Computed values

compound & symmetry & system & method & remark & result \\
\hline
Zr2Sn & I4/mmm & - & MACE-MPA-0 (machine-learned potential) & without LO-TO splitting & ω_max(Γ) 175 1/cm \\
CsRb2KH4 & P4/mmm & ε_biax = -4.5% in the (001) plane & N12 & without LO-TO splitting & ω_max(Γ) 793 1/cm \\
AcZn2PN4 & I-42m & - & HSE06+BSE & - & index of refraction n at a wavelength of 589 nm accounting for electron-hole attraction 2.558 \\
Li (metallic lithium) & Im-3m & +1.2% strain applied along the [001] axis & MEAM (force field) & - & energy difference ΔE with respect to the unstrained lattice 0.615 meV atom⁻¹; longitudinal stress in uniaxial tension (+) or compression (−) 0.062 GPa \\